DFT results

CSe2TaV [P3m1, no. 156] / r2SCAN+rVV10 / electronic DOS in a window of about ±0.2 eV centered on the Fermi energy 0.220 states/eV per atom